CsTlK2S2 (Pmn21) by SCAN -> mean electron effective mass 0.72 m_e
Ta2Mo2C3 (C2/m), (010) surface, 6.2 Å film by PET-OMat-S (machine-learned potential) -> surface energy 2.9 J/m2
RbSc5Te7Se (Cm) by r2SCAN meta-GGA -> mean distance from Te to its 3 nearest neighbours 2.925 Å, mean distance from Se to its 3 nearest neighbours 2.710 Å
Mg2CdZn3O6 (Pm), neutral point defect V(Mg) (site 1 of 2), calculated in a cell of 24 atoms by DFT-LDA -> net spin moment of the cell 0.000 μB, largest spin moment on one atom 0.000 μB
Cd2Zn4S3Se3 (P3m1), neutral point defect Zn(i), calculated in a cell of 48 atoms by r2SCAN meta-GGA (remark: doubtful) -> net spin moment of the cell 0.222 μB, largest spin moment on one atom 0.068 μB
arsenic dioxide (Pnma), sheet, 2-layer by TASK -> ionization energy 9.2 eV
Co2ZnAl3 (P4/mmm), (101)-oriented surface, 5.5 Å thick by DFT (PBEsol) -> net magnetic moment 0.1 μB/atom
Ti2InN MAX phase, point defect Sn(Ti), sublattice concentration 1/16 by r2SCAN+SOC (remark: doubtful: it includes the strain energy of another functional's geometry) -> substitution energy 4.6 eV
RhAg7 (Fm-3m) by r2SCAN meta-GGA -> density of states within about 0.4 eV of the Fermi level 0.412 states/eV per atom
Hf5IrNi2 (Fmmm), neutral point defect Ir(Ni), calculated in a cell of 32 atoms by DFT-LDA -> density of states within about 0.4 eV of the Fermi level 0.992 states/eV per atom
Po2Bi2S (R-3m), sheet, 2-layer by r2SCAN+D3(BJ) -> ionization energy 5.0 eV
CoNiAs (F-43m), (110)-oriented surface, 5.7 Å thick by r2SCAN+rVV10 -> surface energy 1.8 J/m2
double perovskite strontium yttrium tantalate by HSE06 hybrid DFT -> formation energy -3.3 eV/atom
Ga3NAsSb (Imm2) by DFT-LDA -> density of states within about 0.2 eV of the Fermi level 0.194 states/eV per atom
YZrZn (Cmcm) by r2SCAN meta-GGA -> density of states within about 0.4 eV of the Fermi level 0.772 states/eV per atom
Ra2TeF2 (I4/mmm), Sb substituting for Te, 1 in 5 by HSEsol (remark: doubtful: the cell's symmetry or starting geometry may have kept it from a lower structure) -> calculated gap between filled and empty levels 0.000 eV
PdNi5Se8 (I-4m2), neutral point defect Pd(Ni) (6-fold site), 28 atoms per supercell, pure elements as reference by DFT (PBEsol) -> formation energy 0.2 eV
Ba4SbSe2Br (I4/mmm), neutral point defect Sb(i), 32 atoms per supercell, pure elements as reference by DFT (PBEsol) -> formation energy 2.2 eV
Hf3Zr2V3N8 (R3m) by mBEEF -> density of states within about 0.4 eV of the Fermi level 0.522 states/eV per atom
NbVFe2 (P4/mmm), (110) surface, 7.9 Å film by DFT (PBEsol) (remark: doubtful) -> mean distance to the nearest neighbour 2.429 Å, distance between the film's outermost nuclei 6.075 Å, shortest distance between two atoms 2.314 Å
Ti2IrGe2 (P4/mnc), (101)-oriented surface, 9.6 Å thick by DFT-LDA (remark: doubtful: it includes the strain energy of another functional's geometry) -> surface energy 1.6 J/m2
Ca2MgNi2 (C2/m), point defect Zn(Mg), sublattice concentration 1/7 by rev-vdW-DF2 (remark: doubtful: the cell isn't fully relaxed) -> density of states within about 0.4 eV of the Fermi level 0.506 states/eV per atom
Rb2NbCl6 (Fm-3m), neutral point defect V(Nb), 36 atoms per supercell, pure elements as reference by PET-MAD-S 1.6 (machine-learned potential) -> formation energy 6.5 eV
Li2NiO2, (0001) film, approx. thickness 10 Å, Na instead of the outermost Li by AM05 -> density of states within about 0.2 eV of the Fermi level 0.539 states/eV per atom, spin polarisation near the Fermi level 34.81 %, largest spin moment on one atom 1.376 μB
Nb3CoRu2Si3 (Amm2) by rSCAN (remark: doubtful: it includes the strain energy of another functional's geometry) -> energy of mixing from NbRuSi and NbCoSi in the P-62m structure 4.427 meV/atom
NaIn2GaF6 (Fm-3m), Al substituting for Ga, 1 in 4 by r2SCAN+rVV10 -> calculated widest gap near the Fermi level 3.343 eV, calculated gap between filled and empty levels 3.343 eV
La2Cu3PtGe4 (P-4m2), neutral point defect V(La), 30 atoms per supercell, pure elements as reference by r2SCAN meta-GGA -> formation energy 4.8 eV
HfPo (Fm-3m), (001)-oriented surface, 5.9 Å thick by r2SCAN+SOC (remark: doubtful) -> density of states within about 0.2 eV of the Fermi level 0.814 states/eV per atom
TaMn5 (Cmmm) by r2SCAN meta-GGA (remark: doubtful) -> net magnetic moment 0.7 μB/atom
spinel zinc gallium oxide (Fd-3m), point defect Rh(Zn), 25% Rh doping by TASK -> net spin moment of the cell 3 μB, largest spin moment on one atom 2.269 μB
VTiTaC3 (P3m1), neutral point defect Vac(C) (next to 3 Ta and 3 Ti), calculated in a cell of 24 atoms by TM -> density of states within about 0.4 eV of the Fermi level 0.402 states/eV per atom
Au3Al2 (Pnma), (100)-oriented surface, 6.0 Å thick by PET-OMat-S (machine-learned potential) -> surface energy 0.9 J/m2